Simulation summary

Q: What does LDA give for orthorhombic Mg5 S3 Se1 Te1 (space group Imm2) (remark: doubtful: it includes the strain energy of another functional's geometry)?
A: The alloy formation enthalpy from the Immm parent compounds Mg5S3Se2 and Mg5S3Te2 is 12.34 meV atom⁻¹.